## rhombohedral TlIn3Te5 (R32, rhombohedral)
r²SCAN+rVV10 results
bulk modulus B: 20 GPa

## orthorhombic Cs2AgF4 (Cmce, orthorhombic)
DFT-r2SCAN results
bulk modulus B: 31 GPa